Calculated properties

Within LDA, the calcium aluminum selenide Ca2Al2Se5 (P-3m1, No. 164) is found to have an atomic volume of 24.6 Å³/atom.
the iron bismuth fluoride FeBi2F8 (C2/m, No. 12) (+1.5% (001) biaxial strain) was studied in r2SCAN+rVV10, where its atomic volume equals 14.5 Å³/atom.
Within HSE06, Cs2SnBrI3 (I4mm) is found to have an atomic volume of 52.1 Å³/atom.
Within SG4, Pb3CdSSe3 (Cm, No. 8) is found to have an atomic volume of 26.0 Å³/atom.
the calcium tin sulfide CaSnS2 (P4/mmm, No. 123) was studied in rMS-RPBEl, where its atomic volume equals 24.6 Å³/atom.
Hg6S2SeTe3 (P3m1, No. 156) was studied in PBEsol, where its atomic volume equals 30.6 Å³/atom.
VRu3 (Pm-3m) was studied in PET-OMat-S (machine-learned potential), where its atomic volume equals 13.7 Å³/atom.
Within MEAM (force field), intermetallic Pd5Cu3 (P4/mmm, No. 123) is found to have an atomic volume of 13.2 Å³/atom.
the strontium hafnium titanium oxide Sr2HfTiO6 (P4/mmm, No. 123) (external pressure of 7.5 GPa) was studied in MACE-MPA-0 (machine-learned potential), where its atomic volume equals 12.7 Å³/atom.
Within MS-B86bl, the cesium thallium chromium fluoride Cs2TlCrF6 (Fm-3m, No. 225) is found to have an atomic volume of 20.9 Å³/atom.
Pd8Si2Bi (C2/m, No. 12) was studied in r2SCAN, where its atomic volume equals 15.7 Å³/atom.
Within rigid-ion Morse (force field), Sr4Sn3O10 (I4/mmm) (+2.4% biaxial strain in the (100) plane) is found to have an atomic volume of 14.6 Å³/atom.
Within r2SCAN, InGa3N3Sb (Cm, No. 8) (+1.2% (001) biaxial strain) is found to have an atomic volume of 18.9 Å³/atom.
Within PBEsol, AgHg2GaS2Se2 (Cm, No. 8) is found to have an atomic volume of 24.7 Å³/atom.
the barium ruthenium iron oxide Ba2RuFeO6 (P4/mmm, No. 123) (P4/mmm-ordered, unlike-pair fraction 67%) was studied in r2SCAN, where its atomic volume equals 12.9 Å³/atom.
PdAu2Sn4 (R-3m) was studied in PBEsol, where its atomic volume equals 22.6 Å³/atom.
In2Ga2PSb3 (P3m1) was studied in HSE06, where its atomic volume equals 29.7 Å³/atom.
Within r2SCAN, RbKP6 (P4/nbm) is found to have an atomic volume of 32.4 Å³/atom.
Mo2CrMn (Fm-3m) was studied in SOGGA11, where its atomic volume equals 13.7 Å³/atom.
Lu2PBi (P4/nmm, No. 129) was studied in HSE06, where its atomic volume equals 28.8 Å³/atom.
Within r2SCAN+SOC, intermetallic LuNiGa5 (P4/mmm, No. 123) is found to have an atomic volume of 16.5 Å³/atom.
intermetallic TaNbCo5Ni (P4/mmm, No. 123) was studied in r2SCAN, where its atomic volume equals 11.7 Å³/atom.
Within r2SCAN, Si5C2Sn3 (Cm, No. 8) (uniaxial strain ∥ [010]: -1%) is found to have an atomic volume of 18.7 Å³/atom.
intermetallic V3NbMn2 (P4/mmm, No. 123) was studied in r2SCAN, where its atomic volume equals 13.0 Å³/atom.